Calculated properties

formula	method	remark	dimerisation energy (per dimer, negative if bound) [eV]
gaseous InHF2	rev-vdW-DF2//r²SCAN+rVV10	only r2SCAN+rVV10 has a lab check's verdict	-1.86
gaseous AlF2(C2H5)	HSE06-D3(BJ)//r²SCAN+rVV10	only r2SCAN+rVV10 has a lab check's verdict	-2.00